Simulation summary

Cu4SnSiO8 (P2/m), +1.5% biaxial strain in the (001) plane; r²SCAN; near-Fermi-level density of states (DOS, window half-width ≈ 0.4 eV): 0.494 states/eV per atom
CoNi3 (R-3m, No. 166); r²SCAN; volume per atom: 10.6 Å3/atom
Co6Ge5SiZr (P6mm, No. 183), under biaxial strain of -3% in the (0001) plane; GGA-PBEsol; E(ε) − E(0): 29.91 meV per atom; half-trace of the in-plane stress tensor (compression negative): -13.32 GPa
CNTh (C2/m, No. 12), under biaxial strain of +1% in the (100) plane; r²SCAN; first-shell C bond distance (max.): 1.253 Å; (100) out-of-plane strain: -0.859 %
AlCo2CuO4 (C2/m, No. 12), under biaxial strain of +1.5% in the (001) plane; PET-OMAD-S (machine-learned potential); E(ε) − E(0): 4.951 meV per atom; half-trace of the in-plane stress tensor (compression negative): 5.340 GPa
PbSSnTe (R3m, No. 160), at 2 GPa; PET-OMAD-S (machine-learned potential); min. optical phonon freq. at Γ (imag. as negative): 63.57 cm-1
Cs2F6Sn (P-3m1, No. 164); DFT-LDA; calculated Eg: 5.39 eV
ordered Ga0.8Al0.2As (Imm2, No. 44), +0.75% uniaxial deformation along [010]; r²SCAN; a-axis length: 4.010 Å; lattice parameter b: 20.18 Å; c-axis length: 5.651 Å; mass density: 4.942 g cm⁻³; average distance from each atom to its closest neighbor: 2.455 Å; minimum first-shell distance around Al: 2.452 Å